{"formula": "NiIn₆", "sg": "P4/mmm, tetragonal", "xc": "r2SCAN", "volume per atom [Å^3/atom]": 23.4}